Simulation summary

crystal & symmetry & case & functional & remark & ω$_{max}$(Γ) [cm^-1] \\
\hline
Na$_{2}$H$_{2}$ClF$_{3}$ & Pm & - & DFT (r2SCAN) & without LO-TO splitting & 2188 \\
Pd$_{2}$AuAgSn & P3m1 & - & MACE-MPA-0 (machine-learned potential) & without LO-TO splitting & 172 \\
Au2AgCuIn2 & P-4m2 & - & SevenNet-l3i5 (machine-learned potential) & without LO-TO splitting & 136 \\
Lu$_{2}$PbI$_{2}$ & R-3m & under biaxial strain of -0.75% in the (0001) plane & rVV10 & without LO-TO splitting & 134 \\
LuTaS$_{4}$ & C2/c & uniaxial [001] strain of +1.5% & DFT (r2SCAN) & without LO-TO splitting & 436 \\
α-SnS & Pnma & (010) plane strained biaxially by +2.4%, remaining dimensions unchanged & PET-OMat-S (machine-learned potential) & without LO-TO splitting & 277 \\
Mg$_{2}$PN$_{3}$ & Cmc2$_{1}$ & uniaxial [001] strain of -1% & DFT (PBEsol) & without LO-TO splitting & 985 \\
SnPb$_{3}$C$_{2}$Ge$_{2}$ & Pmm2 & under biaxial strain of -0.8% in the (001) plane & DFT (PBEsol) & without LO-TO splitting & 482 \\
VWSe2Te2 & P-6m2 & - & r2SCAN+rVV10 & without LO-TO splitting & 323 \\
Cs$_{2}$RbTlCl$_{4}$ & I4/mmm & uniaxial [001] strain of +1% & PET-OMAD-S (machine-learned potential) & without LO-TO splitting & 131 \\
ScNbCo$_{4}$ & F-43m & under biaxial strain of +1% in the (110) plane & PET-OMat-S (machine-learned potential) & without LO-TO splitting & 325 \\
Y2C electride & R-3m & - & DFT (r2SCAN) & without LO-TO splitting & 401 \\
W$_{4}$Mo & Fmmm & - & PET-OMAD-S (machine-learned potential) & without LO-TO splitting & 230 \\
La$_{2}$PdSi$_{3}$ & Pmm2 & under biaxial strain of +3% in the (001) plane & DFT (PBEsol) & without LO-TO splitting & 402 \\
cubic perovskite BaMoO$_{3}$ & - & uniaxial [111] strain of -1% & HSE12s+SOC & without LO-TO splitting & 557 \\
VNO$_{5}$ & P4/nmm & - & HSE06+D3 & without LO-TO splitting & 1175 \\
BaCaZn$_{2}$Pb$_{2}$ & P-3m1 & - & DFT (r2SCAN) & without LO-TO splitting & 177 \\
MoV$_{2}$S$_{6}$ & R-3 & - & rVV10 & without LO-TO splitting & 414 \\
GaAlO3 & R32 & - & DFT (r2SCAN) & without LO-TO splitting & 727 \\
TaZrCrRu & P4mm & keeping the TaNbCrRu lattice & hybrid DFT (HSE06) & without LO-TO splitting & 303 \\
Na2LiTaS4 & P-42m & -2% uniaxial strain along [100] & hybrid DFT (HSE06) & without LO-TO splitting & 444 \\
SnSiC & Cm & - & DFT (PBEsol) & without LO-TO splitting & 995 \\
Mg$_{4}$ZnGa & I422 & - & PET-OMat-S (machine-learned potential) & without LO-TO splitting & 240 \\
In4Al2P3Sb3 & P3m1 & -0.8% uniaxial strain along [11-20] & DFT (PBEsol) & without LO-TO splitting & 420 \\